V_O defect in the interface region of a-Al2O3 on a-InGa3Zn2O8, distance from interface 1 into the amorphous Al2O3: 1.2 Å by HSE06 (remark: one site in one model; one charge is only metastable; a nearby site is lower; a lower state of another sort isn't counted; includes a wider rearrangement of the stack; a lower structure may be missing; this method missed its lab check) => ε(+2/+1) − E_VBM, a-InGa3Zn2O8 3.53 eV, ε(+2/0) − E_VBM, a-InGa3Zn2O8 3.11 eV